Simulation summary

compound	symmetry	case	theory	remark	conduction-band effective mass [mₑ]
In3Ga3Se5Te	Cm	-	r2SCAN+D3(BJ)	-	0.13
Zr3Si3N8	Pm	-	DFT (LDA)	doubtful	1.00
In5Ga3Al2Sb10	Pm, #6	-	DFT (r2SCAN)	doubtful: the gap is so narrow that the bands may be inverted	0.02
Cd2YBiO4Br2	Pm, #6	-	DFT (PBEsol)	doubtful	1.07
PtPdSe2S2	Pc	sheet, 1 layer	DFT (LDA)	doubtful	0.96
MoSSe	P63mc	-	LDA (VWN)	-	0.53
ordered Hf0.5Zr2.5N4	R-3m, #166	-	DFT (PBEsol)	-	0.24
ordered ZnSe0.5Te0.5	P3m1, #156	-	TPSS	-	0.10
Cd3SeS2	Imm2, #44	-	DFT (PBEsol)	-	0.09
Ga2Al4SbPAs4	C222	-	DFT (PBE)	-	0.10
Sc2Al3In3O12	R3, #146	-	DFT (PBE)	-	0.35
Sn2GeN4	P21/m	-	DFT (PBEsol)	-	0.13
Hf2TiS6	C2/m	sheet, 1 layer	DFT (LDA)	-	0.47
B4P3N	P-43m, #215	-	DFT (LDA)	-	0.45
AlIn2Ga9N12	P31m, #157	-	SCAN	-	0.16
Cs3TlPb4Br12	Pm, #6	-	revPBE	-	0.66
ordered Sn0.25Si0.75O2	C2, #5	-	DFT (PBEsol)	-	0.75
ordered GaTe0.25Se0.75	Cm, #8	-	PBE+D3(BJ)	-	0.11
CdGeBr2Cl4	-	sheet	DFT (PBE)	-	2.31
ordered AlP0.75As0.25	Amm2, #38	-	DFT (PBE)	-	0.32
GaB2N2As	Cm, #8	-	DFT (PBE)	doubtful: the gap is so narrow that the bands may be inverted	0.35
W3S3TeSe2	Cm, #8	-	r2SCAN+D3(BJ)	-	0.62
ReO3-type aluminium fluoride	-	-	DFT (PBEsol)	-	0.54
SnSiS2Se2	P1	-	DFT (PBEsol)	doubtful	0.34
BiSbTe3	C2/m	sheet, 1 layer	GLLB-SC	-	0.11
LiNbO3-type magnesium metasilicate	-	-	DFT (PBEsol)	-	0.40
BST50	Fm-3m, #225	-	DFT (PBE)	-	0.60
ordered Cs0.5K0.5Br	R-3m, #166	-	DFT (PBEsol)	-	0.38
W2MoS3Se3	Cm, #8	-	vdW-DF-cx	doubtful	0.55
arsenic tritelluride	C2/m, #12	2D form, 4 layers thick	PBEsol+D3	-	0.88
Sc2AlIn3N6	C2/m, #12	-	DFT (PBE)	doubtful	0.23
LaY3Ta2Nb2O16	C2, #5	-	DFT (PBEsol)	-	3.16